At the r²SCAN level, hexagonal Ga2Ni2MgY (space group P6/mmm, #191) shows a formation energy of -0.48 eV per atom.
At the PBE level, tetragonal NbNa2F6 (space group P42/mnm, #136) shows a formation energy of -2.95 eV per atom.
According to r2SCAN+rVV10, orthorhombic CsB2AsO6 (space group Ima2, #46) has a formation energy of -2.07 eV per atom.
At the r2SCANh level, CaZnOS (space group P3m1) shows a formation energy of -2.10 eV per atom.